Calculated properties

amorphous SiO$_2$ surface with 4.1 OH groups per nm², band of the antisymmetric C-H stretch of CH2 bonded to C and N (mixed with the symmetric C-H stretch of CH3 bonded to C; 2 modes per cell) at the reacting site after the step O-H* + O-Hf(NEtMe)3* → (O)2Hf(NEtMe)2* + HNEtMe (earlier: Hf(NEtMe)4 binds at O-H and loses NEtMe as HNEtMe), lateral cell size 1.5 nm² | PBEsol (remark: one small patch, and a learned potential made the glass; the product may have lower forms) | d$_{avg}$ of the bonds involved in the stretching mode 1.107 angstrom
Si(001)-2×1 with all other surface sites capped by H, band of the Ge-Si stretch of SiH3 bonded to Ge (one mode per cell) at the reacting site after the step SiH3CH3(g) → SiH3* + CH3* (at the two atoms of one dimer (bare Ge and bare Ge)), lateral cell size 2.4 nm² | PBEsol (remark: the product may have lower forms) | d$_{avg}$ of the bonds involved in the stretching mode 2.374 angstrom
bare GaAs(110), band of the Hf-Cl stretch of Cl bonded to Hf (the higher in wavenumber of 2 such; one mode per cell) at the reacting site after the step HfCl4 → HfCl3* + Cl*, lateral cell size 1.4 nm² | PBEsol (remark: the product may have lower forms) | d$_{avg}$ of the bonds involved in the stretching mode 2.281 angstrom
hydroxylated α-Al2O3(0001), with 15.3 bridging OH per nm², band of the symmetric C-H stretch of CH3 bonded to O (one mode per cell) at the reacting site after the step O-H* + Hf(MeCp)2Me(OMe) → O-Hf(MeCp)2(OMe)* + CH4, 1.4 nm² cell | r2SCAN+rVV10 (remark: the product may have lower forms) | d$_{avg}$ of the bonds involved in the stretching mode 1.103 angstrom | Cartesian force constant of the bonded pair projected onto the bond axis 26.8 eV/Å²
β-Si$_3$N$_4$(0001) with 6.0 NH$_2$/nm² and 6.0 NH/nm², band of the antisymmetric Mo-Cl stretch of Cl bonded to Mo (mixed with the skeletal bend at Mo bonded to four Cl and N; one mode per cell) at the reacting site before the step N-MoCl4* + NH3 → N-MoCl3(NH2)* + HCl (earlier: MoCl5 binds at N-H and loses Cl as HCl; one surface proton had also moved), lateral cell size 1.5 nm² | rev-vdW-DF2 | d$_{avg}$ of the bonds involved in the stretching mode 2.346 angstrom
otherwise H-saturated Ge(110) surface, band of the Ge-H stretch of GeH bonded to three Ge (one mode per cell) at the reacting site before the step SiH2Cl2(g) → SiHCl2* + H* (at two bonded surface atoms (bare Ge and bare Ge)), lateral cell size 1.4 nm² | r2SCAN+rVV10 | d$_{avg}$ of the bonds involved in the stretching mode 1.550 angstrom | Cartesian force constant of the bonded pair projected onto the bond axis 14.3 eV/Å²
hydroxylated m-HfO$_2$(001) with 7.6 bridging OH/nm², band of the symmetric Si-C stretch of CH3 bonded to Si (one mode per cell) at the reacting site after the step O-H* + SiMe3(NMe2) → O-SiMe3* + HNMe2, lateral cell size 1.1 nm² | rev-vdW-DF2 (remark: the product may have lower forms) | d$_{avg}$ of the bonds involved in the stretching mode 1.879 angstrom
hydroxylated monoclinic ZrO2(-111), with 4.5 bridging OH per nm², band of the O-H stretch of OH bonded to two Zr (5 modes per cell) at the reacting site before the step O-H* + HfCl4 → O-HfCl3* + HCl, 1.3 nm² cell | PBEsol | d$_{avg}$ of the bonds involved in the stretching mode 0.975 angstrom
4H-SiC(0001), with one OH on each top Si atom, band of the O-H stretch of hydrogen-bonded OH bonded to Si (one mode per cell) at the reacting site after the step O-H* + SiMe3(NMe2) → O-SiMe3* + HNMe2, 1.0 nm² cell | rev-vdW-DF2 (remark: an idealized termination; the product may have lower forms) | d$_{avg}$ of the bonds involved in the stretching mode 0.976 angstrom
fluorinated wurtzite ZnO(10-10), with 11.9 F per nm², band of the antisymmetric Zn-F stretch of F bonded to three Zn (mixed with the skeletal bend at Zn bonded to four F and O; skeletal bend at Zn bonded to two F and two O; 12 modes per cell), lateral cell size 1.3 nm² | rev-vdW-DF2 | d$_{avg}$ of the bonds involved in the stretching mode 2.030 angstrom
(110) face of zinc-blende ZnS covered with one H$_2$S per outermost zinc atom, with one in three molecules dissociated into SH and H, band of the Zn-S stretch of SH bonded to Zn (2 modes per cell), lateral cell size 1.2 nm² | rev-vdW-DF2 | d$_{avg}$ of the bonds involved in the stretching mode 2.300 angstrom
otherwise clean GaN(10-10), band of the Ga-H stretch of GaH bonded to three N (one mode per cell) at the reacting site before the step H* + H* → H2(g) (at two bonded surface atoms (Ga-H and N-H)), lateral cell size 1.3 nm² | rev-vdW-DF2 | d$_{avg}$ of the bonds involved in the stretching mode 1.557 angstrom
fluorinated β-Ga2O3(010), with 2.9 terminal F and 8.7 bridging F per nm², band of the antisymmetric Ga-F stretch of F bonded to two Ga (mixed with the skeletal bend at Ga bonded to two F and three O; 4 modes per cell), lateral cell size 1.4 nm² | r2SCAN+rVV10 | d$_{avg}$ of the bonds involved in the stretching mode 1.854 angstrom